Formula	Space group	Case	Method	Remark	Result
GaInMgO₄	R3m	-2% (0001) biaxial strain	DFT-r2SCAN	-	energy relative to the unstrained structure 9.206 meV/atom; mean in-plane stress (negative in compression) -6.406 GPa
Cu4TiTe4	I-42m	-0.75% uniaxial strain along [110]	DFT-PBEsol	-	energy relative to the unstrained structure 0.331 meV/atom; uniaxial normal stress (compression negative) -0.618 GPa
CoSi	Pnma	+1.2% biaxial strain in the (001) plane	GFN1-xTB (tight binding)	doubtful: it relaxed to a cell whose proportions differ from the given one's by over 8%	energy relative to the unstrained structure 2.064 meV/atom; mean in-plane stress (negative in compression) 1.948 GPa
SnHgK₂Se₄	I4̄2m	+1.5% (001) biaxial strain	PET-MAD-S 1.6 (machine-learned potential)	-	energy relative to the unstrained structure 1.764 meV/atom; mean in-plane stress (negative in compression) 0.641 GPa
AlBN₂	R3m	+3% (0001) biaxial strain, out-of-plane dimension fixed	PET-MAD-S 1.6 (machine-learned potential)	-	energy relative to the unstrained structure 26.36 meV/atom; mean in-plane stress (negative in compression) 16.20 GPa
ordered Al₀.₅In₀.₅O	I4mm	+2% uniaxial deformation along [110], cell otherwise fixed	DFT-PBEsol	-	energy relative to the unstrained structure 5.180 meV/atom; uniaxial normal stress (compression negative) 5.361 GPa
V	Im3̄m	+1.5% uniaxial deformation along [111], cell otherwise fixed	PET-OMAD-S (machine-learned potential)	-	energy relative to the unstrained structure 1.397 meV/atom; uniaxial normal stress (compression negative) 2.285 GPa
Ba₄N₂HBr	R3̄m	-0.75% (0001) biaxial strain	DFT-r2SCAN	-	energy relative to the unstrained structure 0.740 meV/atom; mean in-plane stress (negative in compression) -0.596 GPa
Al₄Ga₂PNAs₄	Cm	[001], [010] shear strain component = +4.5%	DFT (LDA)	-	energy relative to the unstrained structure 6.618 meV/atom; shear stress component 2.421 GPa
B₃N₂As	I4̄m2	[001] axis strained uniaxially by -3.6%	GFN1-xTB (tight binding)	-	energy relative to the unstrained structure 14.42 meV/atom; uniaxial normal stress (compression negative) -15.29 GPa
wurtzite BeO	P6₃mc	+1% (101̄0) biaxial strain	r²SCAN+D3(BJ)	-	energy relative to the unstrained structure 1.900 meV/atom; mean in-plane stress (negative in compression) 5.029 GPa
ZnMgLi₂N₂	R3m	[112̄0], [11̄00] shear strain component = +3%	rMS-RPBEl	-	energy relative to the unstrained structure 2.421 meV/atom; shear stress component 2.483 GPa
CdPb₆Se₇	I4/mmm	+0.5% (110) biaxial strain	GFN1-xTB (tight binding)	-	energy relative to the unstrained structure 0.913 meV/atom; mean in-plane stress (negative in compression) 1.062 GPa
MgCd4Te5	I-4m2	-3% biaxial strain in the (001) plane, other dimensions held	AM05	-	energy relative to the unstrained structure 17.30 meV/atom; mean in-plane stress (negative in compression) -2.822 GPa
zinc-blende BP	F-43m	-2.4% uniaxial strain along [001]	BLYP	-	energy relative to the unstrained structure 6.843 meV/atom; uniaxial normal stress (compression negative) -7.420 GPa
Hg₃Cd₂S₃Se₂	Imm2	-1.2% (001) biaxial strain	DFT-r2SCAN	-	energy relative to the unstrained structure 1.020 meV/atom; mean in-plane stress (negative in compression) -0.506 GPa